crystal & space group & system & method & volume [Å³/atom] \\
\hline
Ni6BGa2 & P-62m & - & MACE-MPA-0 (machine-learned potential) & 10.9 \\
rhombohedral IrRuSi₄ & No. 166 & - & GGA-PBEsol & 14.9 \\
rhombohedral AlGa₂LuO₆ & No. 146 & - & GGA-PBEsol & 10.1 \\
CsCl-type ZnTi & - & - & LDA & 14.3 \\
cubic Ge₃As₄ & No. 220 & biaxially strained by -0.8% in the (001) plane & r²SCAN & 23.1 \\
Ge4SnC3 & P3m1 & - & LDA & 15.0 \\
Sb4GaN5 & R3m & - & GGA-PBEsol & 18.2 \\
rhombohedral CsGeBr3 & R3m & +2% biaxial strain in the (0001) plane & PET-OMAD-S (machine-learned potential) & 34.4 \\
trigonal Re₂BiCsO₈ & No. 164 & - & GGA-PBEsol & 21.8 \\
Co2NiAg & P3m1 & +1% uniaxial strain along [0001] & EAM (force field) & 12.8 \\
ScPb2TaO6 & Amm2 & +0.5% uniaxial strain along [001] & GGA-PBEsol & 13.6 \\
trigonal SnZrHfS₆ & No. 156 & external pressure of 4 GPa & GGA-PBE & 20.7 \\